DFT results

formula	system	functional	remark	log10 k<sub>r</sub> (s⁻¹, ZPE-corrected, T = 125 °C)	log10 k<sub>r</sub> (s⁻¹, ZPE-corrected, T = 400 °C)
an O vacancy near the interface of amorphous Al2O3 on amorphous InGaZnO4	2.4 Å into the amorphous InGaZnO4 from interface 1, total charge +1, reaction: H in the O vacancy → the vacancy + H on a nearby anion	HISS + transition-state theory with a kT/h prefactor	one path at one site in one model; the products have a lower arrangement; not checked against measurements	-2.2	4.2
In dangling bond with two P and one O back bonds near the interface between Al<sub>2</sub>O<sub>3</sub> and In-terminated InP(001)	0.4 Å into the InP from interface 2, the lower cation-terminated (001) face of InP against Al2O3, total charge 0, reaction: In• + H2O → In-OH + H	LC-ωPBE + transition-state theory with a kT/h prefactor	one path at one site in one model; the released atom ends up bonded, not free; the products have a lower arrangement; not checked against measurements	7.1	9.7
O vacancy in the vicinity of the a-InGaZnO<sub>4</sub>/a-SiO<sub>2</sub> interface (model no. 2)	1.8 Å into the amorphous SiO2 from interface 1, total charge 0, reaction: Si-Si + HF → Si-F + H-Si	HSE06 + transition-state theory with a kT/h prefactor	one path at one site in one model; may include a change elsewhere in the stack; not checked against measurements	-34.4	-14.9
an O vacancy near the interface of SiO2 on Si(001) (model 2)	1.4 Å into the Si from interface 1, total charge 0, reaction: Si-Si + H2 → Si-H + H-Si	r²SCAN+rVV10 + transition-state theory with a kT/h prefactor	one path at one site in one model; may include a change elsewhere in the stack; not checked against measurements	-8.2	0.6